{"compound": "CoGeTa", "space_group": "F-43m", "system": "Ir_Co center, 1 in every 8 substituted", "method": "GW (G0W0 from r2SCAN)", "computed widest DOS gap near the Fermi level E_F [eV]": 1.290, "computed HOMO-LUMO gap [eV]": 1.290}
{"compound": "AlCaCu2", "space_group": "R-3m", "system": "(11-20) surface plane, 12.6 Å thick layer", "method": "DFT-r2SCAN", "E_surf [J/m2]": 1.30}
{"compound": "AuIr2Zn3", "space_group": "C2/m", "system": "Ga_Zn center (8-fold site), 1 in every 12 substituted", "method": "DFT-r2SCAN", "lattice parameter a [Å]": 4.239, "b lattice parameter [Å]": 12.75, "unit cell dimension c [Å]": 3.139, "average nearest-neighbor distance at the 8-coordinate dopant site [Å]": 2.599, "atomic volume change ΔΩ/Ω_0 [%]": 0.431}
{"compound": "NaSe", "space_group": "P63/mmc", "method": "DFT-r2SCAN", "elastic stiffness constant C33 [GPa]": 48.78, "elastic stiffness constant C44 [GPa]": 12.38, "polycrystalline Poisson's ratio ν (Hill average)": 0.266, "polycrystalline longitudinal sound velocity [km/s]": 3.621, "polycrystalline transverse sound velocity [km/s]": 2.046, "Θ_D (elastic) [K]": 231.1}
{"compound": "CaGe2O5", "space_group": "P-1", "system": "Hf_Ca center, 1 in every 4 substituted", "method": "DFT-HSE06", "remark": "doubtful: two programs disagree under PBEsol", "substitution energy [eV]": 1.62}
{"compound": "Ga8SSe4Te3", "space_group": "P1", "method": "rVV10", "lattice parameter a [Å]": 3.952, "b lattice parameter [Å]": 6.834, "unit cell dimension c [Å]": 16.82}
{"compound": "Cu4O3", "space_group": "I41/amd", "system": "W substituting for Cu (4-fold site), 1 in 16", "method": "DFT-r2SCAN", "DOS near E_F (about ±0.4 eV) [states/eV per atom]": 0.266, "spin polarization near the Fermi level [%]": -51.43, "net spin magnetisation per cell [μ_B]": 3.342, "largest local spin magnetic moment μ_spin [μ_B]": 0.580}
{"compound": "Pb5SSe3Te", "space_group": "I4mm", "system": "(100) surface, 8.7 Å film", "method": "TPSS", "electron affinity (EA) [eV]": 3.51}
{"compound": "S2Ta", "system": "Bi_S center in a sheet, 1 in every 24 substituted", "method": "DFT-PBEsol", "remark": "doubtful", "substitution energy [eV]": 2.29}
{"compound": "FeGaRhRu", "space_group": "F-43m", "system": "(1 1 0) surface plane, 8.4 Å thick layer", "method": "DFT (LDA)", "work function [eV]": 5.04}
{"compound": "Cl6GeMnTl2", "space_group": "R-3", "system": "(10-10) surface plane, 8.3 Å thick layer", "method": "BEEF-vdW", "remark": "not the ground state", "IP [eV]": 5.99}
{"compound": "AsS2Sb2", "system": "V_Sb^{×} center (3-fold site) in a sheet, simulation box of 30 atoms", "method": "DFT-HSE06", "computed widest DOS gap near the Fermi level E_F [eV]": 0.809, "computed HOMO-LUMO gap [eV]": 0.000}